| compound | symmetry | method | calculated density [g cm⁻³] | mean nearest-neighbor separation [Å] | unit cell dimension a [Å] | length of lattice vector c [Å] | average Sn-site bond length (first coordination sphere) [Å] |
|---|---|---|---|---|---|---|---|
| tin carbide | #156 | rev-vdW-DF2 | 6.492 | 2.067 | 3.143 | 11.73 | 2.158 |